Relaxed structures from a DFT study of a free-standing (100) film of 8 cation layers cut from polar orthorhombic (Pmn21) HfO2; indexed on a 3.4 × 5.1 × 3.8 Å cell, with 3 H2O taken up on each face per 39 Å² cell

They can include metastable forms, forms that only their symmetry keeps from distorting, and reference structures, such as a clean host or a free molecule. Many lattices were held, and may come from another functional. Learned potentials proposed many of the starting structures, and made any amorphous part.

A film (12 H, 16 Hf and 38 O atoms), relaxed in r2SCAN+rVV10:
66
Lattice="5.1313 0 0 0 7.5745 0 0 0 31.1" pbc="T T F"
H 1.571 3.486 7.002
H 0.542 6.503 7.34
O 1.618 4.121 7.718
H 2.617 6.212 7.719
O 2.805 7.164 7.821
H 3.829 7.19 7.881
O 0.17 7.016 8.065
H 4.443 1.777 8.657
H 4.801 5.48 8.89
O 5.08 1.814 9.379
Hf 1.471 0.12 9.58
O 2.471 1.919 9.626
O 4.698 4.835 9.618
Hf 1.438 3.757 9.706
O 2.105 5.695 9.913
O 0.206 7.304 11.125
O 2.805 0.084 11.312
Hf 3.858 1.945 11.266
Hf 3.722 5.774 11.27
O 0.394 3.18 11.414
O 2.901 3.787 11.385
O 4.844 5.284 12.939
Hf 1.31 0.089 12.98
O 4.746 1.311 13.049
O 2.27 1.935 13.047
Hf 1.378 3.887 13.043
O 2.315 5.764 12.974
O 2.84 0.046 14.714
Hf 3.755 1.979 14.709
O 0.32 3.315 14.699
O 2.844 3.88 14.702
Hf 3.813 5.788 14.684
O 0.377 7.044 14.72
Hf 1.336 0.102 16.421
O 4.763 1.374 16.395
O 2.282 1.958 16.386
Hf 1.358 3.879 16.416
O 4.798 5.193 16.415
O 2.288 5.758 16.434
O 2.817 0.096 18.137
Hf 3.822 1.979 18.138
O 0.38 3.219 18.087
O 2.859 3.823 18.087
Hf 3.757 5.784 18.076
O 0.293 7.158 18.154
O 4.76 5.111 19.725
O 2.253 5.708 19.698
Hf 1.393 0.092 19.832
O 2.283 1.971 19.818
Hf 1.306 3.875 19.843
O 4.856 1.531 19.962
O 2.963 0.006 21.274
O 2.721 3.856 21.432
Hf 3.71 5.675 21.417
Hf 3.634 1.991 21.532
O 0.477 6.683 21.5
O 0.113 3.565 21.714
H 0.681 7.096 22.345
H 0.771 3.515 22.419
O 4.67 1.265 23.181
H 1.028 1.576 23.233
O 2.015 1.859 23.218
O 3.728 5.943 23.423
H 4.399 0.375 23.468
H 2.446 1.394 23.943
H 3.924 5.292 24.098

A film (12 H, 16 Hf and 38 O atoms), relaxed in r2SCAN+rVV10:
66
Lattice="5.1313 0 0 0 7.5745 0 0 0 31.1" pbc="T T F"
H 1.207 3.409 7.009
H 2.689 7.089 7.17
H 0.734 6.067 7.642
O 1.406 4.059 7.684
O 0.466 6.96 7.924
H 4.11 7.268 7.879
O 3.122 7.549 7.897
H 4.36 1.634 8.692
H 4.439 5.2 8.756
O 5.02 1.686 9.397
Hf 1.498 0.107 9.577
O 4.653 4.798 9.603
O 2.409 1.973 9.679
Hf 1.421 3.791 9.691
O 2.169 5.697 9.834
O 0.274 7.216 11.143
O 2.848 0.088 11.292
Hf 3.826 1.991 11.266
Hf 3.738 5.781 11.274
O 0.368 3.237 11.385
O 2.877 3.824 11.411
Hf 1.315 0.097 12.97
O 4.751 1.333 13.018
O 2.27 1.946 13.022
Hf 1.372 3.901 13.034
O 4.837 5.278 12.958
O 2.314 5.782 12.968
O 2.84 0.063 14.705
Hf 3.762 1.987 14.696
O 0.327 3.307 14.698
O 2.845 3.888 14.693
Hf 3.807 5.801 14.683
O 0.371 7.069 14.708
Hf 1.336 0.116 16.412
O 4.761 1.383 16.39
O 2.285 1.968 16.379
Hf 1.361 3.886 16.408
O 4.801 5.205 16.405
O 2.288 5.77 16.422
O 2.818 0.106 18.13
Hf 3.822 1.989 18.13
O 0.381 3.229 18.078
O 2.86 3.834 18.078
Hf 3.757 5.795 18.068
O 0.294 7.169 18.145
O 4.761 5.123 19.717
O 2.254 5.719 19.69
Hf 1.393 0.102 19.823
O 2.283 1.982 19.809
Hf 1.306 3.885 19.835
O 4.857 1.542 19.954
O 2.965 0.016 21.264
O 2.721 3.867 21.424
Hf 3.711 5.686 21.409
Hf 3.634 2.002 21.523
O 0.478 6.693 21.493
O 0.112 3.577 21.706
H 0.687 7.101 22.339
H 0.771 3.525 22.411
O 4.667 1.277 23.174
H 1.023 1.585 23.22
O 2.011 1.866 23.203
O 3.729 5.956 23.416
H 4.398 0.384 23.457
H 2.443 1.404 23.929
H 3.931 5.307 24.091

A film (12 H, 16 Hf and 38 O atoms), relaxed in r2SCAN+rVV10:
66
Lattice="5.1313 0 0 0 7.5745 0 0 0 31" pbc="T T F"
H 2.106 0.263 7.02
H 2.801 4.581 7.094
H 0.62 2.627 7.303
O 1.346 0.031 7.557
O 2.868 3.791 7.642
H 3.866 3.535 7.691
O 0.189 3.232 7.919
H 4.402 5.461 8.589
H 4.717 1.688 8.738
O 5.013 5.514 9.33
O 4.687 1.065 9.488
Hf 1.46 3.906 9.474
Hf 1.411 0.011 9.57
O 2.403 5.748 9.576
O 2.18 1.948 9.652
O 0.249 3.438 11.042
Hf 3.719 2.007 11.151
O 2.819 3.881 11.191
Hf 3.801 5.79 11.164
O 2.846 0.061 11.261
O 0.343 7.029 11.279
O 4.802 1.494 12.841
Hf 1.344 0.128 12.918
O 2.282 2.005 12.855
Hf 1.294 3.896 12.865
O 4.734 5.131 12.918
O 2.256 5.75 12.904
O 2.818 0.102 14.57
Hf 3.772 2.019 14.573
O 0.348 3.28 14.601
O 2.819 3.874 14.602
Hf 3.747 5.794 14.583
O 0.306 7.113 14.583
Hf 1.304 0.135 16.304
O 4.736 1.399 16.281
O 2.268 1.971 16.285
Hf 1.345 3.892 16.293
O 4.78 5.211 16.289
O 2.262 5.793 16.296
O 2.795 0.113 18.02
Hf 3.794 2.003 18.018
O 0.356 3.24 17.971
O 2.836 3.853 17.968
Hf 3.738 5.806 17.956
O 0.274 7.181 18.029
O 4.742 5.145 19.605
O 2.233 5.732 19.579
Hf 1.37 0.113 19.715
O 2.259 1.993 19.697
Hf 1.285 3.899 19.721
O 4.832 1.543 19.843
O 2.938 0.029 21.158
O 2.704 3.879 21.307
Hf 3.688 5.699 21.299
Hf 3.613 2.013 21.41
O 0.455 6.706 21.387
O 0.094 3.586 21.588
H 0.674 7.106 22.234
H 0.752 3.533 22.294
O 4.645 1.295 23.066
H 1.003 1.604 23.113
O 1.99 1.888 23.094
O 3.701 5.957 23.306
H 4.377 0.404 23.351
H 2.423 1.437 23.825
H 3.881 5.301 23.98

A film (12 H, 16 Hf and 38 O atoms), relaxed in r2SCAN+rVV10:
66
Lattice="5.1313 0 0 0 7.5745 0 0 0 31.1" pbc="T T F"
H 1.565 3.498 7.001
H 0.528 6.504 7.346
O 1.615 4.131 7.717
H 2.604 6.22 7.715
O 2.792 7.172 7.817
H 3.816 7.197 7.88
O 0.157 7.019 8.071
H 4.441 1.786 8.651
H 4.797 5.492 8.895
O 5.076 1.824 9.375
Hf 1.465 0.129 9.58
O 2.467 1.927 9.625
O 4.692 4.844 9.621
Hf 1.432 3.766 9.706
O 2.098 5.704 9.914
O 0.199 7.32 11.127
O 2.799 0.092 11.311
Hf 3.852 1.952 11.263
Hf 3.716 5.782 11.272
O 0.391 3.181 11.413
O 2.895 3.796 11.384
O 4.84 5.292 12.935
Hf 1.301 0.096 12.981
O 2.265 1.938 13.047
Hf 1.375 3.896 13.041
O 2.31 5.778 12.976
O 4.74 1.321 13.052
O 2.841 0.066 14.73
Hf 3.759 1.993 14.706
O 0.317 3.328 14.696
O 2.837 3.878 14.688
Hf 3.798 5.791 14.689
O 0.371 7.046 14.724
Hf 1.366 0.089 16.415
O 4.801 1.413 16.408
O 2.279 1.992 16.415
Hf 1.319 3.909 16.425
O 4.752 5.172 16.403
O 2.288 5.74 16.408
O 2.855 0.052 18.087
Hf 3.757 2.005 18.075
O 0.291 3.38 18.15
O 2.812 3.885 18.141
Hf 3.811 5.775 18.138
O 0.374 7.013 18.092
O 4.759 1.342 19.725
O 2.251 1.93 19.699
Hf 1.302 0.098 19.842
Hf 1.388 3.886 19.835
O 2.277 5.767 19.817
O 4.85 5.316 19.964
O 2.955 3.802 21.279
O 2.721 0.077 21.429
Hf 3.706 1.898 21.419
O 0.473 2.903 21.506
Hf 3.631 5.785 21.532
O 0.111 7.359 21.709
H 0.685 3.308 22.352
H 0.77 7.308 22.414
O 4.664 5.064 23.185
H 1.022 5.375 23.234
O 2.009 5.66 23.218
O 3.721 2.159 23.425
H 4.395 4.173 23.47
H 2.442 5.202 23.946
H 3.916 1.508 24.099
